Computed values

r2SCAN molecular dynamics run on hexagonal AlN (space group P63mc), Al primary knock-on atom (PKA), wurtzite, coordinated by 4 N, 192-atom supercell at 0 K, recoil direction about 3° from [10-10] and 59° from the direction to a bonded neighbor, impact parameter 0.5 Å with the N atom 3.6 Å ahead, single trajectory at a recoil energy of 97.2 eV finished: residual Al vacancy count = 1, residual N vacancy count = 0.00, total number of atoms left in interstitial, off-lattice or antisite positions = 1, number of replacement atoms (excluding antisites) = 2, final displacement of the primary knock-on atom = 4.8 Å